{"formula": "CuNi5Mn2", "sg": "No. 139", "xc": "rMS-RPBEl", "net moment [μB/atom]": 1.25}
{"formula": "AuMnO2", "sg": "No. 166", "xc": "r2SCAN meta-GGA", "density of states within about 0.2 eV of the Fermi level [states/eV per atom]": 0.427, "mean Fermi velocity [10⁵ m/s]": 2.430, "spin polarisation near the Fermi level [%]": 100, "largest spin moment on one atom [μB]": 3.889}
{"formula": "Pb2NbO4", "sg": "No. 139", "xc": "DFT (PBEsol)", "remark": "without LO-TO splitting", "top optical phonon [cm-1]": 541}
{"formula": "Hf5Se4", "sg": "No. 87", "case": "with the lattice vectors of Hf5Te4", "xc": "r2SCAN meta-GGA", "mean distance to the nearest neighbour [Å]": 2.790, "mean distance from the Se site to its 6 nearest neighbours [Å]": 2.849}
{"formula": "WRu2Ni3Al4", "sg": "No. 99", "xc": "r2SCAN meta-GGA", "volume [Å³/atom]": 12.7}
{"formula": "Ti2WP2", "sg": "No. 127", "xc": "HSE12s", "density of states within about 0.2 eV of the Fermi level [states/eV per atom]": 0.379}
{"formula": "Co2FePtNi2", "sg": "No. 99", "xc": "MS1", "density of states within about 0.2 eV of the Fermi level [states/eV per atom]": 0.786, "spin polarisation near the Fermi level [%]": -58.02, "largest spin moment on one atom [μB]": 2.891}
{"formula": "La2PdCuSi4", "sg": "No. 38", "xc": "DFT (PBEsol)", "computed band gap [eV]": 0.00}
{"formula": "SrAu2ZnSn", "sg": "No. 22", "case": "I-4m2 site ordering", "xc": "r2SCAN meta-GGA", "volume [Å³/atom]": 23.2}
{"formula": "LaYAg3Zn", "sg": "No. 8", "xc": "SevenNet-l3i5 (machine-learned potential)", "energy of formation [eV/atom]": -0.33}
{"formula": "FePd8Cu2", "sg": "No. 12", "case": "(001) plane strained biaxially by -2%", "xc": "DFT (PBEsol)", "longest distance from Fe to its first shell of neighbours [Å]": 2.743, "strain normal to the (001) plane [%]": 2.204}
{"formula": "Ta2WAl", "sg": "No. 123", "xc": "DFT (PBEsol)", "elastic Debye temperature [K]": 329.6}
{"formula": "LuCu2Al3", "sg": "No. 191", "xc": "r2SCAN meta-GGA", "density of states within about 0.2 eV of the Fermi level [states/eV per atom]": 0.238}
{"formula": "KFeSe2", "sg": "C2/c", "case": "+1.5% biaxial strain in the (001) plane, other dimensions held", "xc": "DFT (PBEsol)", "remark": "doubtful", "mean electron mass [m_e]": 2.25}
{"formula": "Au7Cu", "sg": "No. 139", "xc": "BEEF-vdW", "volume [Å³/atom]": 17.9}
{"formula": "U4ReOsAl6", "sg": "P-3m1", "case": "+1.5% uniaxial strain along [0001]", "xc": "PET-OMat-S (machine-learned potential)", "energy relative to the unstrained cell [meV/atom]": 2.033, "uniaxial stress, positive in tension [GPa]": 2.455}
{"formula": "C9H8BrNO", "sg": "No. 2", "case": "pressure: 8 GPa", "xc": "r2SCAN0", "computed band gap [eV]": 4.65}
{"formula": "rock-salt NbC", "sg": "Fm-3m", "case": "+1.12% shear strain between [110] and [001]", "xc": "vdW-DF2", "energy relative to the unstrained cell [meV/atom]": 0.683, "shear stress [GPa]": 1.695}
{"formula": "Sc5YN6", "sg": "P4/mmm", "xc": "DFT (PBEsol)", "elastic constant C44 [GPa]": 156.3, "Poisson's ratio (Hill average)": 0.195, "longitudinal speed of sound in a polycrystal [km/s]": 9.309, "transverse speed of sound in a polycrystal [km/s]": 5.733, "elastic Debye temperature [K]": 828.0}
{"formula": "Ni2PdIn2", "sg": "No. 156", "xc": "DFT (PBEsol)", "density of states within about 0.2 eV of the Fermi level [states/eV per atom]": 0.542}
{"formula": "SrTl2MoWO8", "sg": "No. 160", "xc": "r2SCAN meta-GGA", "hole mass (harmonic mean over directions) [m_e]": 1.195}
{"formula": "Sr4MgTe5", "sg": "No. 139", "xc": "r2SCAN meta-GGA", "volume [Å³/atom]": 35.8}
{"formula": "MoCo7", "sg": "Pmmm", "xc": "SevenNet-0 (machine-learned potential)", "lowest optical phonon at the zone centre (negative if imaginary) [cm⁻¹]": 101.6}
{"formula": "Zr4RhCo", "sg": "No. 97", "xc": "PBEsol+DMFT", "largest lasting moment of a d shell in the paramagnet [μB]": 0.201, "largest instantaneous moment of a d shell [μB]": 1.458, "mass enhancement of the quasiparticles": 1.084}
{"formula": "MoNi3Cu4", "sg": "P-4m2", "xc": "PBEsol+DMFT", "largest lasting moment of a d shell in the paramagnet [μB]": 0.647, "largest instantaneous moment of a d shell [μB]": 1.905, "mass enhancement of the quasiparticles": 1.481}
{"formula": "Nb4ZrC4", "sg": "No. 87", "xc": "r2SCAN meta-GGA", "volume [Å³/atom]": 12.8}
{"formula": "Mg2Ta2O7", "sg": "No. 227", "xc": "r2SCAN meta-GGA", "remark": "doubtful", "hole mass (harmonic mean over directions) [m_e]": 1.639}
{"formula": "BaSr2AlO4F", "sg": "No. 140", "case": "(110) plane strained biaxially by -1.6%", "xc": "HSE06 hybrid DFT", "lattice constant a [Å]": 6.887, "lattice constant c [Å]": 11.02, "density [g/cm³]": 5.372, "mean distance to the nearest neighbour [Å]": 2.121, "shortest distance from F to its first shell of neighbours [Å]": 2.533, "longest distance from F to its first shell of neighbours [Å]": 3.127}
{"formula": "GdTe2 (gadolinium ditelluride)", "sg": "No. 129", "xc": "mBEEF", "spin polarisation near the Fermi level [%]": -7.32, "largest spin moment on one atom [μB]": 6.845}
{"formula": "Mg2SiS4", "sg": "No. 164", "xc": "r2SCAN meta-GGA", "computed smallest direct gap [eV]": 2.820}
{"formula": "Ti6PdPt", "sg": "No. 200", "xc": "OFR2", "energy of formation [eV/atom]": -0.50}
{"formula": "In4O3", "sg": "No. 139", "xc": "DFT (PBEsol)", "volume [Å³/atom]": 16.2}